Relaxed structures from a DFT study of Mo(acac)3 adsorbed on Mo(110) precovered with 8.0 CO per nm²

They can include metastable forms and reference structures, such as a clean host or a free molecule. Learned potentials proposed many of the starting structures, and made any amorphous part.

A slab (C29H21Mo101O20, net moment 0.4 μB), relaxed in rev-vdW-DF2 with the first 50 atoms held:
171
Lattice="13.6343 0 0 -4.5448 12.8545 0 0 0 30" pbc="T T F"
Mo 0 0 6
Mo 2.727 0 6
Mo 5.454 0 6
Mo 8.181 0 6
Mo 10.907 0 6
Mo -0.909 2.571 6
Mo 1.818 2.571 6
Mo 4.545 2.571 6
Mo 7.272 2.571 6
Mo 9.998 2.571 6
Mo -1.818 5.142 6
Mo 0.909 5.142 6
Mo 3.636 5.142 6
Mo 6.363 5.142 6
Mo 9.089 5.142 6
Mo -2.727 7.713 6
Mo 0 7.713 6
Mo 2.727 7.713 6
Mo 5.454 7.713 6
Mo 8.181 7.713 6
Mo -3.636 10.284 6
Mo -0.909 10.284 6
Mo 1.818 10.284 6
Mo 4.545 10.284 6
Mo 7.272 10.284 6
Mo 0.909 1.286 8.226
Mo 3.636 1.286 8.226
Mo 6.363 1.286 8.226
Mo 9.089 1.286 8.226
Mo 11.816 1.286 8.226
Mo 0 3.856 8.226
Mo 2.727 3.856 8.226
Mo 5.454 3.856 8.226
Mo 8.181 3.856 8.226
Mo 10.907 3.856 8.226
Mo -0.909 6.427 8.226
Mo 1.818 6.427 8.226
Mo 4.545 6.427 8.226
Mo 7.272 6.427 8.226
Mo 9.999 6.427 8.226
Mo -1.818 8.998 8.226
Mo 0.909 8.998 8.226
Mo 3.636 8.998 8.226
Mo 6.363 8.998 8.226
Mo 9.089 8.998 8.226
Mo -2.727 11.569 8.226
Mo 0 11.569 8.226
Mo 2.727 11.569 8.226
Mo 5.454 11.569 8.226
Mo 8.181 11.569 8.226
Mo 10.023 2.547 10.425
Mo -0.888 2.603 10.449
Mo 4.543 2.607 10.416
Mo -1.79 5.131 10.427
Mo 6.335 5.148 10.434
Mo 9.077 5.124 10.428
Mo 3.636 5.151 10.446
Mo -0.011 7.711 10.414
Mo 2.718 7.696 10.442
Mo 8.187 7.716 10.437
Mo 1.83 10.269 10.418
Mo 4.542 10.3 10.429
Mo 3.654 12.843 10.443
Mo -1.838 12.851 10.409
Mo -0.006 0.022 10.468
Mo 5.448 0.004 10.477
Mo 1.803 2.585 10.478
Mo 7.279 2.56 10.455
Mo 0.922 5.145 10.521
Mo -2.717 7.732 10.474
Mo 5.455 7.734 10.471
Mo -0.919 10.278 10.47
Mo 7.261 10.266 10.457
Mo 9.983 10.295 10.464
Mo 6.372 12.847 10.476
Mo 6.367 1.323 12.581
Mo 10.955 3.809 12.588
Mo 5.462 3.86 12.583
Mo 8.184 3.884 12.572
Mo 1.837 6.448 12.605
Mo 10.016 6.435 12.627
Mo 0.922 9.037 12.608
Mo 6.397 9.006 12.614
Mo 0.01 11.547 12.568
Mo -2.756 11.591 12.634
Mo 11.798 1.211 12.719
Mo 0.859 1.29 12.667
Mo 3.634 1.292 12.686
Mo 9.048 1.369 12.67
Mo 2.74 3.9 12.7
Mo 7.293 6.401 12.664
Mo -0.874 6.455 12.663
Mo 4.585 6.451 12.721
Mo -1.828 9.038 12.661
Mo 3.644 9.007 12.703
Mo 9.101 9.007 12.703
Mo 8.128 11.539 12.675
Mo 2.738 11.599 12.685
Mo 5.417 11.578 12.675
Mo -0.034 3.767 13.007
C 10.605 0.342 14.086
C 4.224 2.594 14.195
C 3.79 0.084 14.287
C 8.076 2.141 14.284
C 5.471 5.797 14.428
C 8.263 6.042 14.399
C 0.103 6.619 14.409
C 11.032 6.551 14.373
C 3.596 7.708 14.375
C 3.842 10.255 14.352
C 2.544 4.711 14.531
C 2.235 12.401 14.463
C 10.537 3.725 14.566
H -1.132 8.785 14.636
C 1.117 9.514 14.578
H 5.952 9.013 14.706
C -3.064 9.934 14.694
O 7.912 11.184 14.707
O -3.006 11.326 14.655
C 8.042 9.806 14.799
O 5.6 12.378 14.884
Mo -4.423 12.732 14.941
O -0.08 3.632 15.017
C 9.329 9.247 14.966
O 4.601 2.809 15.307
C -1.806 9.398 15.31
O 7.715 2.46 15.362
C 6.838 9.137 15.39
O -0.633 12.48 15.367
O 1.446 1.232 15.539
O 0.413 6.756 15.533
O 3.457 7.591 15.538
H 9.405 8.283 15.473
O 3.97 10.389 15.518
O 5.655 5.535 15.553
O 8.443 5.929 15.557
O 11.09 6.64 15.552
O 2.1 12.688 15.584
O 10.335 3.694 15.706
O 2.576 4.989 15.66
O 1.201 9.681 15.722
H -1.2 10.237 15.661
H 7.08 8.141 15.78
O 12.374 0.855 16.087
H -2.016 8.694 16.125
H 6.416 9.778 16.182
C 0.047 3.692 16.301
H -1.523 5.174 16.508
H 9.783 1.275 16.701
C 1.69 1.824 16.677
O -4.012 11.792 16.854
C 11.708 0.436 17.123
C 0.979 2.949 17.052
C -0.799 4.631 17.107
H 3.737 1.487 17.156
C 10.516 1.247 17.519
H 2.66 0.148 17.591
C 2.743 1.242 17.564
H -0.139 5.356 17.607
H 10.814 2.287 17.708
C 8.77 11.541 17.778
H -1.322 4.065 17.893
C 7.531 12.183 17.895
H 1.135 3.303 18.071
H 9.349 9.546 18.27
H 10.035 0.836 18.414
H 2.672 1.662 18.575
H 6.883 11.908 18.725
C 9.201 10.51 18.784
H -3.46 10.797 19.21
H 8.47 10.38 19.589

A slab (C29H21Mo101O20, net moment 2.1 μB), relaxed in rev-vdW-DF2 with the first 50 atoms held:
171
Lattice="13.6343 0 0 -4.5448 12.8545 0 0 0 30" pbc="T T F"
Mo 0 0 6
Mo 2.727 0 6
Mo 5.454 0 6
Mo 8.181 0 6
Mo 10.907 0 6
Mo -0.909 2.571 6
Mo 1.818 2.571 6
Mo 4.545 2.571 6
Mo 7.272 2.571 6
Mo 9.998 2.571 6
Mo -1.818 5.142 6
Mo 0.909 5.142 6
Mo 3.636 5.142 6
Mo 6.363 5.142 6
Mo 9.089 5.142 6
Mo -2.727 7.713 6
Mo 0 7.713 6
Mo 2.727 7.713 6
Mo 5.454 7.713 6
Mo 8.181 7.713 6
Mo -3.636 10.284 6
Mo -0.909 10.284 6
Mo 1.818 10.284 6
Mo 4.545 10.284 6
Mo 7.272 10.284 6
Mo 0.909 1.286 8.226
Mo 3.636 1.286 8.226
Mo 6.363 1.286 8.226
Mo 9.089 1.286 8.226
Mo 11.816 1.286 8.226
Mo 0 3.856 8.226
Mo 2.727 3.856 8.226
Mo 5.454 3.856 8.226
Mo 8.181 3.856 8.226
Mo 10.907 3.856 8.226
Mo -0.909 6.427 8.226
Mo 1.818 6.427 8.226
Mo 4.545 6.427 8.226
Mo 7.272 6.427 8.226
Mo 9.999 6.427 8.226
Mo -1.818 8.998 8.226
Mo 0.909 8.998 8.226
Mo 3.636 8.998 8.226
Mo 6.363 8.998 8.226
Mo 9.089 8.998 8.226
Mo -2.727 11.569 8.226
Mo 0 11.569 8.226
Mo 2.727 11.569 8.226
Mo 5.454 11.569 8.226
Mo 8.181 11.569 8.226
Mo 8.198 0.021 10.43
Mo 13.614 0.005 10.44
Mo 7.284 2.581 10.448
Mo 0.925 5.139 10.438
Mo 6.328 5.127 10.428
Mo 3.637 5.156 10.406
Mo 8.202 7.741 10.43
Mo 10.888 7.682 10.424
Mo -0.894 10.303 10.414
Mo 1.793 10.262 10.434
Mo 6.359 12.84 10.406
Mo 2.72 0.005 10.472
Mo -0.902 2.569 10.475
Mo 1.791 2.579 10.461
Mo 4.539 2.552 10.481
Mo 10.017 2.558 10.452
Mo -1.793 5.137 10.467
Mo 9.076 5.133 10.493
Mo -0.005 7.706 10.502
Mo 2.76 7.71 10.454
Mo 5.484 7.711 10.471
Mo -3.625 10.293 10.502
Mo 4.512 10.286 10.469
Mo 7.239 10.281 10.453
Mo 0.937 12.841 10.451
Mo 3.658 1.262 12.575
Mo 9.096 1.275 12.583
Mo 5.464 3.872 12.592
Mo 8.163 3.854 12.601
Mo -0.894 6.395 12.596
Mo 10.018 6.436 12.615
Mo 0.952 8.992 12.592
Mo 3.657 8.99 12.607
Mo 6.352 9.019 12.605
Mo 9.057 8.99 12.594
Mo -2.748 11.591 12.585
Mo -0.008 11.559 12.622
Mo 0.919 1.256 12.672
Mo 6.359 1.268 12.698
Mo 11.866 1.343 12.695
Mo 2.686 3.8 12.657
Mo 10.84 3.844 12.686
Mo -0.022 3.9 12.707
Mo 1.836 6.403 12.698
Mo 4.534 6.431 12.707
Mo 5.467 11.576 12.699
Mo 8.17 11.612 12.693
Mo 7.274 6.445 12.761
Mo -1.808 9.01 12.786
Mo 2.736 11.555 12.757
C 2.151 2.515 14.077
C 12.449 2.615 14.123
C -1.223 10.387 14.111
C 6.468 5.256 14.212
C -2.327 7.645 14.193
C 7.978 7.65 14.228
C 2.099 10.31 14.216
C 3.508 12.797 14.194
C 5.427 1.669 14.441
C 9.901 4.276 14.424
C 0.872 6.733 14.439
C 3.888 7.215 14.456
C 6.186 10.864 14.454
C 9.146 11.509 14.457
O 1.682 1.644 14.83
O -0.594 3.428 14.862
O -0.822 11.186 14.948
O 8.405 0.414 15.242
O 11.067 7.119 15.242
O 6.195 4.787 15.278
O 8.282 8.161 15.263
O 1.814 9.839 15.277
O 5.04 1.778 15.541
O 9.507 4.414 15.519
O 0.476 6.862 15.535
O 3.737 7.582 15.561
O 6.345 10.541 15.57
O 9.562 11.484 15.552
H 3.05 4.804 15.659
H 3.369 3.402 16.694
C 3.18 4.482 16.709
H -2.477 8.899 16.736
H 0.954 2.987 17.055
H 4.049 5.021 17.107
H -2.098 10.61 17.133
C 1.953 4.817 17.481
C -2.089 9.582 17.505
H 0.232 11.007 17.534
H 11.409 3.787 17.641
C 0.892 3.927 17.603
H 3.491 10.084 17.606
H 12.419 2.328 17.793
C -0.73 9.153 17.938
H 2.526 11.549 17.915
O 1.93 6.02 18.002
C 0.357 10.018 17.972
C 12.174 3.288 18.262
C -0.269 4.186 18.348
O -0.639 7.893 18.296
C 2.801 10.568 18.319
H -2.774 9.495 18.365
C 1.616 9.678 18.496
O -0.38 5.206 19.139
O 1.821 8.584 19.159
H 11.736 3.131 19.257
Mo 0.727 6.891 19.28
H 3.343 10.682 19.269
O 1.961 6.069 20.69
O -0.281 7.553 20.937
C 1.972 6.082 21.977
C -0.059 7.461 22.202
H 3.049 4.264 22.274
H 4.054 5.717 22.268
C 3.091 5.311 22.611
C 1.019 6.755 22.751
H -1.068 9.242 22.805
H -2.057 7.779 22.882
C -1.049 8.175 23.074
H 3.048 5.345 23.705
H 1.116 6.721 23.834
H -0.812 8.071 24.139
